Simulation summary

## 4H-silicon carbide in P6_3mc, calcium incorporated on the silicon sublattice, 4H polytype, quasi-cubic (k) Si site, charge +1, 3 unpaired electrons, no free-carrier scattering, averaged over directions
HSE06 (partly with r²SCAN force constants) + T-matrix and Boltzmann transport results
remark: the same calculation in r2SCAN missed its lab check on dopants that give free carriers; the defect's scattering is probably a little low; leaves out scattering by the defect's spin or reorientation; from a small supercell, whose images affect the defect strongly
concentration of defects at which the phonon thermal conductivity at 300 K falls by 10%: 1.2e+18 per cm³
concentration of defects at which the phonon thermal conductivity at 300 K falls by 50%: 3.6e+19 per cm³